Calculated properties

compound	space group	case	functional	remark	result
Al1 Li1 Se2	No. 122	under uniaxial strain of -0.8% in the [100] direction	PBEsol	-	hole effective mass (harmonic mean over directions) 0.540 m0; strain-induced change in total energy 0.181 meV per atom; axial stress under uniaxial loading (tensile positive) -0.250 GPa
Bi1 Br1 Po1	No. 156	under uniaxial strain of +1% in the [11-20] direction	HSE06+D3	-	calculated electronic band gap 1.22 eV
double perovskite Sr2CoOsO6	No. 87	-	PBEsol	-	net magnetization 0.42 Bohr magnetons per atom
O6 Sc1 Y3	No. 148	P = 8 GPa	PBEsol	-	cell volume per atom 13.2 A^3/atom
CH4As2Te	P21/c	-	HSE06+D3(BJ)	-	calculated minimum vertical band gap 1.869 eV; hole effective mass (harmonic mean over directions) 3.121 m0
Bi2 Ca3 Mg1 N2 Zn2	No. 6	-	PBEsol	-	optical reflectivity at a wavelength of 589 nm 41.22 %; index of refraction at 589 nm 4.220; imaginary refractive index (589 nm) 1.211; index of refraction at 193 nm 1.197; imaginary refractive index (193 nm) 1.915
S6 Se1 Te1 Zr4	No. 156	at the lattice parameters of Pt4S6SeTe	rev-vdW-DF2	-	DOS within ~0.4 eV of EF 0.239 states/eV per atom
Cs1 Te5 U1 Zr1	No. 51	-	PBEsol+D3(BJ)-ATM	doubtful	net magnetization 0.21 Bohr magnetons per atom
Au3 Co3 Mn2	No. 47	at the lattice parameters of Mn2Pd3Au3	MACE-MPA-0 (machine-learned potential)	-	shear modulus (VRH average) 35.59 GPa; modulus of elasticity (Hill average) 92.07 GPa; polycrystalline Poisson's ratio ν (Hill average) 0.293; longitudinal sound speed in the polycrystalline material 3.292 km s⁻¹; shear sound speed (polycrystalline) 1.780 km s⁻¹; Debye characteristic temperature from elastic data 233.7 K
Al2 Au1 Co2 Ir1 Mn2	No. 74	-	SevenNet-l3i5 (machine-learned potential)	doubtful: it relaxed to a cell whose proportions differ from the given one's by over 8%	ΔEf -0.30 eV per atom
Ni1 Ta3 V2	No. 65	-	PBEsol	-	DOS within ~0.2 eV of EF 1.165 states/eV per atom
Al2 Co1 Pt2	No. 44	-	EAM (force field)	-	minimum optical phonon frequency ω_min at the Γ point (imaginary modes negative) 79.34 cm⁻¹
Tl2CaMn2Te4	C2/m	-	r2SCAN	doubtful	hole effective mass (harmonic mean over directions) 0.522 m0
Mn2 Mo1 Ni1 O6	No. 146	P = 6 GPa	HSE06	doubtful	largest local spin magnetic moment μ_spin 4.385 μ_B
ZnAl2O4 spinel	Fd-3m	+1.5% shear strain between [001] and [110]	HSE06	-	calculated electronic band gap 5.89 eV
O9 Si4 Sr1	No. 5	-	HISS	-	electron band mass 0.66 m0